Relaxed structures from a DFT study of a vacancy of Zr next to interstitial H in ZrSiO4 (I41/amd)

They can include metastable forms, forms that only their symmetry keeps from distorting, and reference structures, such as a clean host or a free molecule. Many lattices were held, and may come from another functional. Learned potentials proposed many of the starting structures, and made any amorphous part.

A supercell with the defect (1 H, 64 O, 16 Si and 15 Zr atoms, charge -1), relaxed in r2SCAN:
96
Lattice="6.6228 6.6228 5.988 -6.6228 -6.6228 5.988 6.6228 -6.6228 -5.988" pbc="T T T"
O 6.613 -6.226 -4.823
Si 6.623 -5.019 -3.752
O 7.858 -5.071 -2.71
O 5.389 -5.032 -2.707
Zr 3.293 -4.949 -2.237
O 3.41 -9.499 -1.781
O 3.447 -7.025 -1.782
O 3.288 -2.85 -1.825
O 9.945 -2.866 -1.832
O 6.663 -3.009 -1.286
Zr 6.608 -4.95 -0.866
Si 9.953 -1.642 -0.776
Si 3.363 -8.259 -0.74
Si 3.303 -1.639 -0.728
O 2.082 -4.993 -0.326
O 4.521 -4.894 -0.342
H 7.847 -1.23 0.22
O 2.111 -8.235 0.297
O 2.021 -1.666 0.294
O 11.137 -1.667 0.319
O 8.736 -1.62 0.329
O 4.557 -8.26 0.359
O 4.424 -1.631 0.405
Si 3.312 -4.966 0.739
Zr -0.008 -1.695 0.748
Zr 0.007 -8.306 0.778
O -0.004 -6.21 1.145
O 6.612 -5.763 1.124
O -0.019 -3.78 1.144
O 6.641 0.519 1.142
O 0.004 -10.404 1.203
O 6.254 -3.219 1.737
O 3.333 -6.187 1.806
O 3.28 -3.769 1.831
O 3.316 0.45 1.833
O 9.919 0.451 1.84
Zr 3.304 -8.263 2.234
Si -0.015 -4.992 2.234
Zr 3.33 -1.673 2.152
Si 6.631 1.679 2.228
Zr 9.967 -1.635 2.289
Si 6.529 -4.77 2.379
O 1.223 -8.328 2.642
O -1.212 -8.303 2.683
O 5.588 -2.271 2.666
O -1.176 -1.685 2.676
O 1.25 -1.678 2.669
O 8.075 -1.605 2.894
O -1.248 -4.978 3.282
O 1.22 -4.949 3.277
O 5.403 1.689 3.311
O 7.83 1.658 3.342
O 5.357 -5.026 3.442
O 7.813 -4.873 3.356
Zr -3.308 -4.951 3.747
Zr 3.326 1.65 3.731
Si 0.017 -8.32 3.778
Zr 3.259 -4.949 3.762
Si 0.04 -1.7 3.76
Si 6.789 -1.749 3.77
O 3.451 -0.46 4.123
O -3.321 -7.046 4.166
O 3.296 -7.048 4.158
O 3.333 -2.881 4.177
O 0.097 -7.012 4.676
O 6.475 -0.48 4.726
O 0.026 -2.901 4.845
O 0.015 -0.464 4.831
O 6.607 3.741 4.777
O 6.724 -2.903 4.911
Si 3.351 -1.652 5.229
Zr 6.605 1.634 5.21
Zr -0.012 -5.09 5.285
Zr 6.614 -4.997 5.296
O 2.087 1.688 5.632
O -4.531 -4.987 5.68
O -2.102 -4.953 5.656
O 4.529 -4.96 5.724
O 2.099 -4.947 5.659
O 4.517 1.659 5.664
O 4.542 -1.684 6.336
O 2.115 -1.59 6.287
Si -3.304 -4.967 6.738
Zr 0.023 -1.656 6.738
Si 3.286 1.676 6.73
Si 3.292 -4.954 6.759
O 0.017 -3.646 7.226
O -3.307 -3.739 7.802
O 3.266 -3.73 7.825
O 3.286 0.457 7.804
O 3.281 2.895 7.801
Zr 3.333 -1.634 8.245
O 1.215 -1.568 8.637
O -1.21 -1.568 8.65
Si 0.004 -1.633 9.723
O 0.006 -0.445 10.821

A supercell with the defect (1 H, 64 O, 16 Si and 15 Zr atoms, charge -1), relaxed in HSE06:
96
Lattice="6.6228 6.6228 5.988 -6.6228 -6.6228 5.988 6.6228 -6.6228 -5.988" pbc="T T T"
O 6.613 -6.226 -4.831
Si 6.622 -5.022 -3.755
O 7.856 -5.076 -2.712
O 5.391 -5.039 -2.707
Zr 3.292 -4.949 -2.237
O 3.414 -9.499 -1.785
O 3.443 -7.029 -1.784
O 9.953 -2.866 -1.842
O 3.283 -2.847 -1.832
O 6.664 -3.016 -1.302
Zr 6.61 -4.951 -0.877
Si 9.964 -1.646 -0.784
Si 3.364 -8.261 -0.741
Si 3.287 -1.64 -0.731
O 4.515 -4.895 -0.355
O 2.084 -4.989 -0.33
H 7.861 -1.245 0.2
O 2.118 -8.241 0.302
O 2.007 -1.669 0.293
O 11.139 -1.669 0.321
O 8.752 -1.618 0.323
O 4.557 -8.264 0.36
O 4.395 -1.634 0.412
Si 3.314 -4.967 0.736
Zr -0.015 -1.697 0.747
Zr 0.006 -8.306 0.781
O -0.002 -6.207 1.143
O 6.613 -5.704 1.115
O -0.02 -3.783 1.14
O 6.643 0.534 1.135
O 0.003 -10.409 1.198
O 3.334 -6.186 1.805
O 3.282 -3.773 1.833
O 6.241 -3.188 1.779
O 3.316 0.449 1.836
O 9.917 0.452 1.846
Zr 3.312 -1.678 2.15
Zr 3.307 -8.265 2.226
Si -0.015 -4.993 2.234
Si 6.632 1.681 2.231
Zr 9.964 -1.637 2.293
Si 6.527 -4.743 2.388
O 1.222 -8.327 2.631
O -1.209 -8.302 2.673
O 5.596 -2.254 2.676
O -1.178 -1.685 2.675
O 1.239 -1.681 2.666
O 8.082 -1.61 2.906
O -1.246 -4.98 3.283
O 1.218 -4.952 3.278
O 5.408 1.679 3.317
O 7.828 1.66 3.348
O 5.359 -5.018 3.45
O 7.808 -4.862 3.367
Zr -3.308 -4.95 3.747
Zr 3.329 1.644 3.728
Si 0.019 -8.323 3.769
Zr 3.26 -4.952 3.762
Si 0.034 -1.702 3.762
Si 6.796 -1.745 3.783
O 3.303 -7.054 4.148
O 3.443 -0.469 4.119
O -3.326 -7.05 4.16
O 3.325 -2.884 4.174
O 0.098 -7.017 4.67
O 6.491 -0.48 4.743
O 0.025 -2.903 4.848
O 0.016 -0.472 4.841
O 6.602 3.745 4.777
O 6.723 -2.901 4.922
Si 3.349 -1.657 5.228
Zr 6.605 1.635 5.212
Zr -0.01 -5.101 5.281
Zr 6.615 -4.998 5.296
O 2.097 1.685 5.618
O -4.525 -4.989 5.676
O -2.102 -4.96 5.65
O 2.103 -4.954 5.655
O 4.526 -4.965 5.721
O 4.517 1.656 5.661
O 4.538 -1.682 6.337
O 2.118 -1.597 6.292
Si -3.3 -4.972 6.737
Zr 0.026 -1.679 6.735
Si 3.286 1.674 6.727
Si 3.293 -4.957 6.759
O 0.017 -3.645 7.23
O -3.301 -3.746 7.804
O 3.267 -3.735 7.828
O 3.283 0.459 7.806
O 3.278 2.891 7.802
Zr 3.333 -1.633 8.244
O -1.205 -1.569 8.639
O 1.212 -1.569 8.631
Si 0.003 -1.632 9.72
O 0.001 -0.447 10.82

A supercell with the defect (1 H, 64 O, 16 Si and 15 Zr atoms, charge -1), relaxed in PBEsol:
96
Lattice="6.6228 6.6228 5.988 -6.6228 -6.6228 5.988 6.6228 -6.6228 -5.988" pbc="T T T"
O 6.612 -6.23 -4.836
Si 6.623 -5.02 -3.753
O 7.863 -5.08 -2.703
O 5.385 -5.04 -2.7
Zr 3.294 -4.949 -2.237
O 3.413 -9.504 -1.794
O 3.449 -7.022 -1.793
O 3.293 -2.853 -1.833
O 9.943 -2.868 -1.841
O 6.662 -3.021 -1.285
Zr 6.61 -4.957 -0.871
Si 9.951 -1.64 -0.775
Si 3.362 -8.261 -0.742
Si 3.306 -1.64 -0.723
O 4.526 -4.895 -0.354
O 2.081 -4.992 -0.337
H 7.844 -1.167 0.203
O 2.107 -8.238 0.307
O 2.017 -1.671 0.306
O 11.139 -1.671 0.331
O 8.73 -1.601 0.336
O 4.558 -8.26 0.369
O 4.428 -1.632 0.423
Si 3.314 -4.967 0.739
Zr -0.011 -1.695 0.747
Zr 0.007 -8.304 0.778
O 0 -6.212 1.134
O 6.616 -5.763 1.114
O -0.02 -3.778 1.133
O 6.649 0.512 1.125
O 0.003 -10.4 1.194
O 6.242 -3.208 1.739
O 3.332 -6.191 1.817
O 3.281 -3.768 1.844
O 3.318 0.445 1.844
O 9.919 0.45 1.852
Zr 3.304 -8.265 2.233
Si -0.015 -4.993 2.234
Zr 3.323 -1.673 2.159
Si 6.634 1.675 2.223
Zr 9.965 -1.633 2.288
Si 6.528 -4.766 2.379
O 1.227 -8.33 2.63
O -1.212 -8.297 2.674
O 5.573 -2.279 2.669
O -1.181 -1.684 2.666
O 1.248 -1.678 2.656
O 8.077 -1.604 2.89
O -1.249 -4.98 3.294
O 1.222 -4.945 3.289
O 5.403 1.684 3.319
O 7.816 -4.874 3.367
O 7.834 1.656 3.351
O 5.356 -5.033 3.453
Zr -3.311 -4.952 3.747
Zr 3.328 1.651 3.73
Si 0.021 -8.32 3.777
Zr 3.262 -4.949 3.762
Si 0.037 -1.701 3.76
Si 6.785 -1.75 3.774
O 3.3 -7.045 4.143
O 3.452 -0.459 4.113
O -3.32 -7.045 4.158
O 3.325 -2.883 4.168
O 0.114 -7.01 4.689
O 6.473 -0.478 4.745
O 0.014 -0.463 4.843
O 6.605 3.735 4.789
O 0.025 -2.904 4.856
O 6.722 -2.909 4.924
Si 3.349 -1.651 5.231
Zr 6.606 1.633 5.21
Zr -0.01 -5.079 5.277
Zr 6.614 -4.998 5.295
O -2.097 -4.955 5.644
O 2.097 -4.944 5.647
O 2.087 1.684 5.617
O -4.532 -4.989 5.669
O 4.531 -4.959 5.712
O 4.521 1.657 5.653
O 4.543 -1.685 6.349
O 2.11 -1.586 6.302
Si -3.301 -4.97 6.738
Zr 0.022 -1.654 6.742
Si 3.287 1.675 6.729
Si 3.291 -4.952 6.759
O 0.018 -3.645 7.211
O -3.303 -3.738 7.813
O 3.264 -3.726 7.837
O 3.288 0.455 7.816
O 3.277 2.899 7.81
Zr 3.334 -1.634 8.248
O -1.211 -1.571 8.638
O 1.219 -1.57 8.628
Si 0.004 -1.637 9.724
O 0.006 -0.446 10.832

A supercell with the defect (1 H, 64 O, 16 Si and 15 Zr atoms, charge -1), relaxed in RPBE:
96
Lattice="6.6228 6.6228 5.988 -6.6228 -6.6228 5.988 6.6228 -6.6228 -5.988" pbc="T T T"
O 6.609 -6.234 -4.826
Si 6.621 -5.02 -3.752
O 7.864 -5.075 -2.707
O 5.38 -5.029 -2.706
Zr 3.29 -4.945 -2.237
O 3.406 -9.502 -1.782
O 3.462 -7.014 -1.782
O 3.293 -2.854 -1.821
O 9.941 -2.87 -1.83
O 6.659 -3.012 -1.257
Zr 6.606 -4.953 -0.864
Si 9.938 -1.641 -0.767
Si 3.362 -8.254 -0.739
Si 3.32 -1.635 -0.722
O 2.074 -5 -0.329
O 4.529 -4.886 -0.339
H 7.835 -1.193 0.218
O 2.1 -8.223 0.297
O 2.03 -1.664 0.301
O 11.135 -1.667 0.325
O 8.705 -1.636 0.334
O 4.561 -8.262 0.365
O 4.46 -1.619 0.407
Si 3.309 -4.965 0.74
Zr -0.005 -1.698 0.749
Zr 0.006 -8.308 0.781
O -0.005 -6.219 1.145
O 6.615 -5.797 1.12
O -0.018 -3.776 1.142
O 6.632 0.484 1.143
O 0.006 -10.397 1.201
O 6.274 -3.214 1.705
O 3.333 -6.191 1.811
O 3.272 -3.759 1.832
O 3.319 0.447 1.835
O 9.919 0.446 1.838
Zr 3.302 -8.261 2.239
Si -0.016 -4.995 2.235
Zr 3.344 -1.667 2.152
Si 6.629 1.664 2.221
Zr 9.967 -1.632 2.29
Si 6.532 -4.776 2.366
O 1.226 -8.335 2.648
O -1.217 -8.307 2.691
O 5.585 -2.278 2.651
O -1.177 -1.693 2.672
O 1.262 -1.676 2.666
O 8.076 -1.576 2.887
O -1.254 -4.979 3.287
O 1.224 -4.95 3.281
O 7.821 -4.878 3.349
O 7.835 1.646 3.342
O 5.395 1.691 3.309
O 5.353 -5.036 3.434
Zr -3.311 -4.948 3.747
Zr 3.326 1.654 3.732
Si 0.017 -8.325 3.79
Zr 3.258 -4.946 3.761
Si 0.045 -1.704 3.76
Si 6.785 -1.744 3.764
O 3.465 -0.452 4.12
O -3.313 -7.038 4.166
O 3.286 -7.039 4.163
O 3.34 -2.883 4.174
O 0.101 -7.011 4.694
O 6.45 -0.473 4.724
O 0.013 -0.46 4.832
O 6.611 3.732 4.781
O 0.029 -2.91 4.85
O 6.727 -2.907 4.909
Si 3.354 -1.648 5.23
Zr 6.603 1.629 5.207
Zr -0.015 -5.089 5.289
Zr 6.613 -4.997 5.29
O 2.078 1.689 5.633
O -4.539 -4.988 5.676
O 4.535 -4.953 5.719
O -2.097 -4.945 5.656
O 2.091 -4.941 5.658
O 4.523 1.664 5.664
O 4.547 -1.688 6.345
O 2.108 -1.58 6.287
Si -3.306 -4.963 6.738
Zr 0.024 -1.65 6.74
Si 3.284 1.678 6.731
Si 3.292 -4.949 6.758
O 0.021 -3.651 7.22
O -3.314 -3.728 7.805
O 3.26 -3.721 7.829
O 3.288 0.452 7.806
O 3.274 2.904 7.805
Zr 3.335 -1.631 8.25
O 1.222 -1.565 8.635
O -1.218 -1.567 8.651
Si 0.005 -1.637 9.724
O 0.009 -0.442 10.825
